- antipolar Pbca phase of Hf₀.₅Zr₀.₅O₂ with Lu substituted on 6.25% of the cation sites and 1.56% of the O sites vacant for charge compensation, fully relaxed, single Hf₁₅Zr₁₅Lu₂O₆₃ SQS: r2SCAN+rVV10 mean Bader charge of Lu 2.20 e, mean Bader charge of Hf 2.73 e, mean Bader charge of Zr 2.69 e, mean Bader charge of O -1.36 e
- Lu-doped tetragonal (P42/nmc) ZrO₂ with Lu on 18.8% of cation sites and compensating vacancies on 4.69% of O sites, fully relaxed, single Zr₂₆Lu₆O₆₁ SQS: r2SCAN+rVV10 (remark: nearer to cubic than to tetragonal) mean Bader charge of Lu 2.23 e, mean Bader charge of Zr 2.69 e, mean Bader charge of O -1.37 e
- monoclinic HfO₂, space group P21/c, with Lu on 12.5% and Ta on 12.5% of cation sites, fully relaxed, single Hf₂₄Lu₄Ta₄O₆₄ SQS: r2SCAN+rVV10 mean Bader charge of Lu 2.21 e, mean Bader charge of Hf 2.72 e, mean Bader charge of Ta 3.03 e, mean Bader charge of O -1.35 e
- polar orthorhombic (Pca21) HfO₂ with Lu on 12.5% of the cation sites and Nb on 12.5% of the cation sites, fully relaxed, single Hf₂₄Lu₄Nb₄O₆₄ SQS: r2SCAN+rVV10 mean Bader charge of Lu 2.22 e, mean Bader charge of Hf 2.73 e, mean Bader charge of Nb 2.88 e, mean Bader charge of O -1.34 e